Computed values

Q: What does DFT (PBEsol) give for the band of the O-H stretch of hydrogen-bonded OH bonded to Hf and Si (one mode per cell) at the reacting site before the step O-HfCl3* + tBuOH → O-HfCl2(OtBu)* + HCl (earlier: HfCl4 binds at O-H and loses Cl as HCl) on hydroxylated (101) face of α-cristobalite SiO2 with 4.9 OH nm⁻² present as single silanols (1.6 nm² cell) (remark: not checked against measurements; rough, from few k-points)?
A: The in-plane IR intensity per cell (x + y) is 920 km/mol.